{"formula": "a-Ga-Zn-O (cation ratio Ga:Zn = 5:1)", "case": "Ga atom (bonded to 4 O and 1 H; to 5 O without the defect; 2.08 Å from the defect) at an O vacancy holding two H (charge +2; as one H on metal and a hydroxyl; the missing O was bonded to 2 Ga and 1 Zn; nearest metals Ga at 1.8 Å, Ga at 2.1 Å, Zn at 2.5 Å, Ga at 2.9 Å and Ga at 3.1 Å)", "xc": "HSE06 on r2SCAN geometries", "remark": "such values missed their lab check; a learned potential made the glass; the sign means little, as η is near 1", "C_Q(⁷¹Ga) [MHz]": -18.8}
{"formula": "a-In–Ga–Zn–O with cation ratio In:Ga:Zn = 3:2:1", "case": "Ga atom (bonded to 4 O at 1.84 to 1.89 Å), defect-free quenched configuration #6", "xc": "r2SCAN with semicore states", "remark": "such values missed their lab check; a learned potential made the glass", "C_Q(⁷¹Ga) [MHz]": -9.2}
{"formula": "amorphous In-Ga oxide (In:Ga = 1:5)", "case": "Ga atom (bonded to 6 O; to 5 O without the defect; 3.58 Å from the defect) at interstitial H (charge -1; as a hydroxyl; nearest metals Ga at 2.3 Å, Ga at 2.5 Å, Ga at 2.6 Å, Ga at 2.7 Å and Ga at 2.7 Å)", "xc": "r²SCAN", "remark": "such values missed their lab check; a learned potential made the glass; metals trap two of the electrons, and in HSE06 such forms are almost never as stable as charge +1; includes a lasting rearrangement of the glass", "C_Q(⁷¹Ga) [MHz]": -10.0, "quadrupolar asymmetry": 0.29}
{"formula": "amorphous In-Ga-Zn oxide (In:Ga:Zn = 1:4:1)", "case": "Ga atom (bonded to 4 O; 2.82 Å from the defect) at an O vacancy holding two H (charge 0; as two H on metals; the missing O was bonded to 2 Ga and 1 Zn; nearest metals Ga at 1.8 Å, Ga at 2.4 Å, Zn at 2.6 Å, Ga at 3.0 Å and Ga at 3.6 Å)", "xc": "r²SCAN", "remark": "such values missed their lab check; a learned potential made the glass; includes a lasting rearrangement of the glass", "C_Q(⁷¹Ga) [MHz]": -16.2, "quadrupolar asymmetry": 0.53}
{"formula": "amorphous Ga-Zn oxide (Ga:Zn = 2:1)", "case": "Ga atom (bonded to 4 O; 3.89 Å from the defect) at interstitial H (charge +1; as a hydroxyl; nearest metals Ga at 2.2 Å, Ga at 2.4 Å, Ga at 2.6 Å, Ga at 3.1 Å and Zn at 3.3 Å)", "xc": "LAK on r2SCAN geometries", "remark": "such values missed their lab check; a learned potential made the glass", "C_Q(⁷¹Ga) [MHz]": 20.5}
{"formula": "amorphous form of Ga2O3", "case": "Ga atom (bonded to 5 O; 3.61 Å from the defect) at an O vacancy holding one H (charge -1; as H on metal; the missing O was bonded to 3 Ga; nearest metals Ga at 1.7 Å, Ga at 1.9 Å, Ga at 2.1 Å, Ga at 3.1 Å and Ga at 3.3 Å)", "xc": "r²SCAN", "remark": "such values missed their lab check; a learned potential made the glass; metals trap two of the electrons; includes a lasting rearrangement of the glass", "C_Q(⁷¹Ga) [MHz]": -14.3, "quadrupolar asymmetry": 0.10}
{"formula": "amorphous In-Ga-Zn oxide (In:Ga:Zn = 1:3:6)", "case": "Ga atom (bonded to 4 O; 3.20 Å from the defect) at an O vacancy holding two H (charge +2; as one H on metal and a hydroxyl; the missing O was bonded to 4 Zn; nearest metals Zn at 1.8 Å, Zn at 2.1 Å, Zn at 2.7 Å, Zn at 2.9 Å and Ga at 3.5 Å)", "xc": "HSE06 on r2SCAN geometries", "remark": "such values missed their lab check; a learned potential made the glass", "C_Q(⁷¹Ga) [MHz]": -16.7}
{"formula": "a-In-Ga-O (cation ratio In:Ga = 1:2)", "case": "Ga atom (bonded to 4 O; 3.62 Å from the defect) at interstitial H (charge +1; as a hydroxyl; nearest metals Ga at 2.4 Å, Ga at 2.5 Å, In at 3.0 Å, Ga at 3.2 Å and Ga at 3.3 Å)", "xc": "LAK on r2SCAN geometries", "remark": "such values missed their lab check; a learned potential made the glass; includes a lasting rearrangement of the glass", "C_Q(⁷¹Ga) [MHz]": 16.0}